Calculated properties

According to RPBE//rev-vdW-DF2, the reaction Ru(EtCp)(dmpd)* → Ru(dmpd)* + (EtCp)* on Ru(0001) precovered with 5.0 H per nm² (1.59 nm² cell, dmpd: 2,4-dimethylpentadienyl) (remark: the search may have missed a lower arrangement of the layer; DFT didn't follow the whole path; the saddle is mainly another motion than the bond's breaking; the clean surface's value is doubtful) has a change in apparent activation energy relative to the clean surface, both measured from the gas phase of 0.24 eV.

At the optB88-vdW//rev-vdW-DF2 level, the reaction H2* → 2 H* on Mo(110) precovered with 2.3 C6H6 per nm² (1.75 nm² cell) (remark: the same calculation in rev-vdW-DF2 missed its lab check on clean surfaces' barriers; the clean surface's cell may differ in width) shows a change in apparent activation energy relative to the clean surface, both measured from the gas phase of -0.06 eV.